DFT results

| crystal | space group | theory | remark | calculated surface electronic gap from a semilocal exchange-correlation functional [eV] |
|---|---|---|---|---|
| Cd1 Hg2 S4 Zn1 | I-42m, tetragonal | a search for surface states (r²SCAN) | - | 0.76 |
| As1 In1 O3 | R3m, rhombohedral | a search for surface states (r²SCAN) | may differ on a face or cut of like energy; a learned potential puts a cut that couldn't be used 0.08 J/m² lower | 3.10 |
| Be1 Cd3 Se4 | P-43m, cubic | a search for surface states (r²SCAN+rVV10) | - | 1.55 |
| AgZn3InS5 | P1 | a search for surface states (r²SCAN) | may differ on a face or cut of like energy; a learned potential puts a cut that couldn't be used 0.09 J/m² lower | 1.49 |